MACE-MPA-0 (machine-learned potential) run on Ni5Cu5Ti2 [Pmma], (2,2) superlattice finished: formation energy from the elements = -0.2 eV per atom
DFT (PBEsol) run on γ′-AlCu3 finished: formation energy from the elements = -0.2 eV per atom [measured: AlCu3 (phase not stated): formation enthalpy = -16.8 kcal/mol, or -0.182 eV/atom (298 K)]
r2SCAN meta-GGA run on delafossite AgAlO2 [R-3m] finished: formation energy from the elements = -2.2 eV per atom
rev-vdW-DF2 run on NbAs2 [C2/m] (remark: doubtful: it includes the strain energy of another functional's geometry) finished: formation energy from the elements = -0.5 eV per atom
r2SCAN meta-GGA run on Sn2MgCaO6 [Amm2], (1,1) superlattice finished: formation energy from the elements = -2.3 eV per atom
PET-OMat-S (machine-learned potential) run on Ni4In3Sn3 [P2/c], 2 + 2 superlattice finished: formation energy from the elements = -0.1 eV per atom
DFT-LDA run on Ru3Co2Cu [P3m1] (remark: doubtful: it includes the strain energy of another functional's geometry) finished: formation energy from the elements = 0.2 eV per atom
DFT (PBEsol) run on GaAlIr2Fe2Ti2 [P-4m2], (2,2) superlattice finished: formation energy from the elements = -0.8 eV per atom
mBEEF run on YSiGe [P6/mmm], (2,2) superlattice (remark: doubtful: it includes the strain energy of another functional's geometry) finished: formation energy from the elements = -0.4 eV per atom
N12 run on antiperovskite Sr3SnO [Pm-3m] finished: formation energy from the elements = -1.4 eV per atom
DFT-LDA run on TaNb [R-3m] (remark: doubtful: it includes the strain energy of another functional's geometry) finished: formation energy from the elements = 0.2 eV per atom
vdW-DF-cx run on GaAu3Ba [I4mm] (remark: doubtful: it includes the strain energy of another functional's geometry) finished: formation energy from the elements = -0.6 eV per atom
HSE06 hybrid DFT run on WC-type ruthenium monocarbide (remark: doubtful: it includes the strain energy of another functional's geometry) finished: formation energy from the elements = 0.6 eV per atom
rev-vdW-DF2 run on SnAsSe3, sheet finished: formation energy from the elements = -0.2 eV per atom
MACE-MPA-0 (machine-learned potential) run on Zn4Eu2Si3Ge [Amm2] finished: formation energy from the elements = -0.4 eV per atom
DFT (PBEsol) run on ZrS2 [Fm-3m] finished: formation energy from the elements = -1.3 eV per atom [measured: ZrS2 (trigonal, P-3m1): formation enthalpy = -569 kJ/mol]
r2SCAN meta-GGA run on Cr5Mo [Cmmm] (remark: doubtful: a missing or small moment may come from starting with too little spin, or none) finished: formation energy from the elements = 0.3 eV per atom
SevenNet-0+D3(BJ) (machine-learned potential) run on InGaSeS [P3m1] finished: formation energy from the elements = -0.6 eV per atom
rVV10 run on NbHfSeSTe2 [P3m1], (1,1) superlattice finished: formation energy from the elements = -0.8 eV per atom
LAK run on NiPtGe [P4/nmm] (remark: doubtful: it includes the strain energy of another functional's geometry) finished: formation energy from the elements = -0.3 eV per atom
PET-OMAD-S (machine-learned potential) run on Ca2AgN [Cmcm] finished: formation energy from the elements = -0.7 eV per atom
AM05 run on Ta2LuYN4 [P-3m1], (1,1) superlattice (remark: doubtful: it includes the strain energy of another functional's geometry) finished: formation energy from the elements = -1.8 eV per atom
optB86b-vdW run on HfSiC2 [Pmc21] (remark: doubtful: it includes the strain energy of another functional's geometry) finished: formation energy from the elements = -0.2 eV per atom
PET-OMat-S (machine-learned potential) run on Ga3Al3Pd4 [P2/m], (1,1) superlattice finished: formation energy from the elements = -0.6 eV per atom